First-principles data

formula  system  method  remark  spin density integrated over the atom's Voronoi cell [electrons]
Ge-I  substitutional Y (Y_{Ge}), at the measured lattice, charge 0, spin 1/2, about C3v symmetry, nucleus: Ge with 4 Ge at 2.43 to 2.61 Å and 1 Y at 2.92 Å, 5.68 Å from the atom with the most spin, mean of 3 alike  r2SCAN on HSE06 geometries  this charge is never the stable one; probably depends on the cell's size; sensitive to the k-mesh  0.032